Computed values

With PBEsol+D3(BJ), we obtain for MgCa3F8 in Immm (remark: doubtful: it includes the strain energy of another functional's geometry) an energy relative to the composition-weighted average of MgF2 and CaF2 in their P42/mnm forms of 20.60 meV per atom.